Task: estimate the r²SCAN result for Pb substituting for Sn in Mn3SnGe2 (space group P6/mmm) (1 in 6).
Answer: substitutional energy 0.6 eV